First-principles data

compound & space group & method & result \\
\hline
FeSc6Sb2 & P-62m, No. 189 & r2SCAN meta-GGA & formation energy -0.61 eV per atom \\
TlNaF4 & Cmmm, No. 65 & HSE06 hybrid DFT & net magnetic moment 0.00 μB per atom \\